First-principles data

Q: What does HSE06 hybrid DFT give for a sheet of Sb2Se2Te (under -1.6% of biaxial strain in its plane) (remark: doubtful)?
A: The ionization energy is 5.34 eV.

Q: What does DFT (PBEsol) give for ordered Sn2.5Ge0.5N4 (space group Pm, No. 6) (remark: doubtful: the gap is so narrow that the bands may be inverted)?
A: The mean electron mass is 0.11 m_e.

Q: What does DFT (PBEsol) give for an Ag-for-Cu substitution (AgCu) in CuSnPF (space group P4/mmm, No. 123) (Ag doping level: 12.5%)?
A: The lattice constant a is 3.888 Å, the lattice constant c is 4.512 Å, the mean distance from the doped site to its 2 nearest neighbours is 2.351 Å and the change in volume per atom is 0.797 %.

Q: What does DFT (PBEsol) give for a Ge-for-Si substitution (GeSi) in BeZrSi (space group P63/mmc, No. 194) (site fraction 1/8)?
A: The substitution energy is 0.23 eV.

Task: estimate the r2SCAN meta-GGA result for SnIn3 (space group I4/mmm, No. 139) (remark: doubtful: it includes the strain energy of another functional's geometry).
Answer: energy of mixing from In and Sn in the I4/mmm structure 6.361 meV/atom

Q: What does rev-vdW-DF2 give for NbTa2N3 (space group P-6, No. 174) (remark: doubtful)?
A: The density of states within about 0.4 eV of the Fermi level is 0.154 states/eV per atom.

Q: What does DFT (PBEsol) give for a (11-20)-oriented NbZrHfN3 surface (space group P3m1, No. 156) (t_film = 9.5 Å)?
A: The surface energy is 2.72 J/m2.

Task: estimate the DFT (PBE) result for a neutral Ti vacancy (VTi) (site 1 of 3) in Nb2Ti5N7 (space group C2/m, No. 12) (calculated in a cell of 42 atoms).
Answer: mean outward shift of the defect site's first shell of neighbours 0.055 Å and largest shift of a host atom 0.122 Å

Q: What does MACE-MPA-0 (machine-learned potential) give for ScTaPd2Sn2 (space group R3m)?
A: The energy of formation is -0.51 eV/atom.

Task: estimate the DFT (PBE) result for a (100)-oriented Mo2Ti2CN surface (space group I-4m2, No. 119) (t_film = 8.5 Å).
Answer: density of states within about 0.2 eV of the Fermi level 0.754 states/eV per atom

Q: What does PET-MAD-S 1.6 (machine-learned potential) give for Zr3ScSi4 (space group Imm2, No. 44)?
A: The shear modulus (Hill average) is 79.61 GPa and the Young's modulus (Hill average) is 196.3 GPa.

Q: What does MACE-MPA-0 (machine-learned potential) give for a Ge-for-Ga substitution (GeGa) in GaPdLiCl6 (space group P-31c, No. 163) (site fraction 1/4)?
A: The substitution energy is 1.01 eV.